Computed values

Compound & Space group & System & Functional & Remark & A$_{iso}$(¹³⁹La) [MHz] & ¹³⁹La dipolar hyperfine term A$_{dip}$ (A∥ = A$_{iso}$ + 2A_dip) [MHz] \\
\hline
hexagonal La$_{2}$O$_{3}$ & - & native O interstitial, charge +1, spin 1/2, about Ci symmetry, nucleus: La with 7 O at 2.28 to 2.73 Å, 2.55 Å from the atom with the most spin, mean of 2 alike & HSE & this charge is never the stable one; the isotropic part lacks core polarization & 17.1 & 20.7 \\
monoclinic HfO2 & P21/c & La on Hf's site next to interstitial H, charge +1, spin 1/2, about C1 symmetry, nucleus: La with 7 O at 2.28 to 2.45 Å and 1 H at 2.85 Å, part of the defect, 2.34 Å from the atom with the most spin & DD-PBE0 on HSE06 geometries & the isotropic part lacks core polarization & 124 & 40.7 \\